Calculated properties

According to DFT-PBEsol, MgScIrSn in F-43m has a lowest zone-centre optic mode frequency (negative when imaginary) of 120.5 cm⁻¹. According to MACE-MPA-0 (machine-learned potential), In2SMoO8 in Cmmm has a lowest zone-centre optic mode frequency (negative when imaginary) of 80.29 cm⁻¹. At the DFT-r2SCAN level, MgZnPbSnS4 in P2/m, no. 10 (uniaxial ε_[010] = +2.4%, ε_⊥ = 0) shows a lowest zone-centre optic mode frequency (negative when imaginary) of -62.18 cm⁻¹. According to DFT-r2SCAN, MoNiCu2 in P4mm has a lowest zone-centre optic mode frequency (negative when imaginary) of 134.4 cm⁻¹. At the DFT-PBEsol level, ScCa2BiO6 in R3 shows a lowest zone-centre optic mode frequency (negative when imaginary) of 169.5 cm⁻¹, a mean clamped-ion dielectric constant of 4.939, a n_avg (long-wavelength limit, mean over directions) of 2.222 and a double refraction (n_e − n_o) of -0.029. At the DFT-r2SCAN level, TiAu4 in I4/m, no. 87 (+0.8% biaxial strain parallel to (110)) shows a lowest zone-centre optic mode frequency (negative when imaginary) of 64.68 cm⁻¹. According to DFT-r2SCAN, GeN in Pnnm, no. 58 has a lowest zone-centre optic mode frequency (negative when imaginary) of 69.26 cm⁻¹, a mean clamped-ion dielectric constant of 6.059 and a n_avg (long-wavelength limit, mean over directions) of 2.462. At the DFT-PBEsol level, ZnTiIrGa in F-43m, no. 216 shows a lowest zone-centre optic mode frequency (negative when imaginary) of 119.6 cm⁻¹ and a double refraction (n_e − n_o) of 0.000. At the DFT-HSE06 level, Sr2Ag2Al in Immm shows a lowest zone-centre optic mode frequency (negative when imaginary) of 75.24 cm⁻¹. According to PET-OMat-S (machine-learned potential), Zr2TiCu in P4/mmm, no. 123 has a lowest zone-centre optic mode frequency (negative when imaginary) of 117.6 cm⁻¹. At the EAM (force field) level, Pt3Au2 in P-3m1, no. 164 (+3% biaxial strain parallel to (11-20)) shows a lowest zone-centre optic mode frequency (negative when imaginary) of 33.26 cm⁻¹. At the DFT-PBEsol level, In4BiSb3 in I4mm (at 2 GPa) shows a lowest zone-centre optic mode frequency (negative when imaginary) of 34.22 cm⁻¹. According to MACE-MPA-0 (machine-learned potential), Au3Tl2InO6 in C2/m, no. 12 has a lowest zone-centre optic mode frequency (negative when imaginary) of 23.79 cm⁻¹. At the DFT-r2SCAN level, CaGa2As2O7 in R32, no. 155 shows a lowest zone-centre optic mode frequency (negative when imaginary) of 46.73 cm⁻¹. At the DFT-PBEsol level, SnGe2SiO8 in Immm, no. 71 shows a lowest zone-centre optic mode frequency (negative when imaginary) of 100.7 cm⁻¹, a mean clamped-ion dielectric constant of 4.268 and a n_avg (long-wavelength limit, mean over directions) of 2.066. According to PET-MAD-S 1.6 (machine-learned potential), W2CSi in Pmc21 has a lowest zone-centre optic mode frequency (negative when imaginary) of 46.26 cm⁻¹.